DFT results

With GGA-PBEsol, we obtain for a KH$_2$MnPO$_5$(100) slab (Pmn2$_1$, #31) (d$_{slab}$ = 5.7 Å) (remark: not the ground state) a calculated band-gap energy of 1.67 eV.
With TM, we obtain for a MgHg$_2$Te$_3$(100) slab (Cmc2$_1$, #36) (d$_{slab}$ = 20.6 Å) an electron affinity of 4.27 eV.
Calculations on Mn$_2$CoAl (F$\bar{4}$3m, #216) with MACE-MPA-0+D3(BJ) (machine-learned potential) yield a formation enthalpy of -0.27 eV atom⁻¹.
With MACE-MPA-0 (machine-learned potential), we obtain for a Ga$_{\mathrm{Al}}$ center in ordered W$_{1.5}$Mo$_{1.5}$Al (R32, #155) (site fraction 1/8) an energy of substitution of 0.37 eV.
With GGA-PBEsol, we obtain for a Gd$_{\mathrm{Zr}}$ center in AlB2-type ZrB$_2$ (site fraction 1/8) an a-axis length of 3.170 Å, a length of lattice vector c of 3.549 Å, a ⟨d⟩ from the doped site to its 12 NNs of 2.580 Å and a relative change in volume per atom of 2.195 %.
Calculations on a V$_{\mathrm{Mg}}^{0}$ center in SrMgZn (P31m, #157) (supercell size: 27 atoms) with r²SCAN yield an average nearest-neighbor outward relaxation at the defect site of 0.029 Å and a greatest distance moved by any host atom of 0.373 Å.
Calculations on an AuSnSbTe$_3$(010) slab (P2$_1$/m, #11) (d$_{slab}$ = 8.6 Å) with HSE yield an electron affinity of 3.98 eV.
With PBEsol+DMFT, we obtain for an Au$_{\mathrm{Ni}}$ center in NiAl$_2$O$_4$ (I4$_1$/amd, #141) (site fraction 1/4) a maximum long-time d-shell magnetic moment in the paramagnetic phase of 1.941 μB and a largest instantaneous d-shell moment m$_{inst}$ of 1.960 μB.
With GW (G₀W₀@r2SCAN), we obtain for a (010) film of TlF (~9 Å thick, outermost Tl replaced by In) a calculated band-gap energy of 4.32 eV.
With r²SCAN, we obtain for a Mn$_{\mathrm{Cu}}$ center in Co$_4$NiCu (P$\bar{6}$, #174) (site fraction 1/6) (remark: doubtful: it includes the strain energy of another functional's geometry) an energy of substitution of -0.45 eV.
Calculations on rutile RuO$_2$ with r²SCAN yield an a-axis length of 4.480 Å, a length of lattice vector c of 3.107 Å, a density of 7.088 g cm⁻³, a mean nearest-neighbour distance of 1.935 Å and a Ru–neighbour distance averaged over the 6 closest atoms of 1.967 Å. Experimentally, it has a = 4.51, c = 3.11 Å (tetragonal) and a density of 6.97 g/cm³ (rutile).
With r²SCAN, we obtain for Au$_4$Ag$_5$In (C2/m, #12) a formation enthalpy of -0.10 eV atom⁻¹.
With HSE, we obtain for a Na$_4$SnSe$_4$(001) slab (P$\bar{4}$2$_1$c, #114) (d$_{slab}$ = 7.3 Å) a calculated minimum direct band gap of 2.648 eV.
With r²SCAN, we obtain for Ag substituting for Cu in SrCuIn3 (I4mm) (1 in 5) a mean density of states in a window of roughly ±0.4 eV centred on E$_F$ of 0.376 states/eV per atom.
With r2SCAN+rVV10, we obtain for a V$_{\mathrm{Cl}}^{0}$ center (4-fold site) in KMgCl$_3$ (P4/mbm, #127) (supercell size: 40 atoms) a total spin magnetic moment of the cell of 1 μB and a largest atomic spin magnetic moment of 0.062 μB.
With DD-RSH-CAM, we obtain for I substituting for Se (site 2 of 3) in monoclinic As2Se3 (P21/c) (1 in 24) (remark: doubtful) a calculated largest spacing between adjacent energy levels near the Fermi level of 1.010 eV. Experiment gives undoped As2Se3 (monoclinic, P21/c) an optical gap of 2.0 eV (single crystal, 10 K, direct-transition fit to absorption edge).
With r²SCAN, we obtain for a Sb$_{\mathrm{Si}}$ center in Sc$_5$Si$_2$Bi (Fmmm, #69) (site fraction 1/8) a mean density of states in a window of roughly ±0.4 eV centred on E$_F$ of 1.050 states/eV per atom.
With GGA-PBEsol, we obtain for Mg$_2$Zn$_5$Hg$_3$S$_6$Se$_4$ (C2, #5) a harmonic average of the effective mass of holes over crystal directions of 0.271 m₀ and a ΔH$_{mix}$ relative to MgZn$_4$S$_3$Se$_2$ (I$\bar{4}$m2) and MgHg$_4$S$_3$Se$_2$ (I$\bar{4}$m2) of 1.583 meV per atom.
With r2SCAN+rVV10, we obtain for a BaCuCrTe$_3$(010) slab (P2$_1$/m, #11) (d$_{slab}$ = 6.3 Å) (remark: doubtful: it includes the strain energy of another functional's geometry) a surface formation energy of 0.65 J m⁻².
With DFT-LDA, we obtain for the (101) surface of U2SbN2 (I4/mmm) (3.6 Å film) a surface formation energy of 1.55 J m⁻².
Calculations on the (100) surface of Ga4NAs2Sb (I-42m) (5.5 Å film) with r²SCAN yield an electron work function of 4.80 eV.
Calculations on a Pd$_3$Au$_4$(010) slab (Immm, #71) (d$_{slab}$ = 9.8 Å) with HSEsol (remark: doubtful: it includes the strain energy of another functional's geometry) yield a surface formation energy of 1.59 J m⁻².
Calculations on a Fe$_{\mathrm{Cu}}$ center in Ru$_3$CuAl$_6$ (C2, #5) (site fraction 1/4) with HSE yield an energy of substitution of 0.16 eV.
Calculations on a neutral Ru-on-Rh antisite in RuRh4 (C2/m) (30-atom cell, Rh-rich) with r²SCAN yield a ΔE$_f$ of 0.00 eV.